Computed values

crystal, space group, method, result
CdMnS4Zn2, P3m1, r²SCAN, largest atomic moment 4.15 μB; magnetisation 0.00 T; lead of parallel spins over the best other order -106 meV per magnetic atom
MgPdTe, F-43m, GGA-PBE, formation energy -0.68 eV per atom